DFT results

DFT (r2SCAN) predicts that palladium triphosphide (Im3̄) has a root-mean-square band velocity at EF of 2.81 10⁵ m/s.